{"compound": "LiAl2In3S4Se4", "space_group": "P-4", "method": "MS2", "remark": "doubtful: it includes the strain energy of another functional's geometry", "formation energy referenced to the P-42m phases of LiIn₅S₄Se₄ and LiAl₅S₄Se₄ [meV/atom]": -10.76}
{"compound": "In₂Al₃LiS₄Se₄", "space_group": "#81", "method": "r2SCAN", "formation energy referenced to the P-42m phases of LiIn₅S₄Se₄ and LiAl₅S₄Se₄ [meV/atom]": 2.588}